Computed values

Crystal	Space group	Method	Formation energy [eV per atom]
GaSb₃SeTe₅	Pm	rev-vdW-DF2	-0.19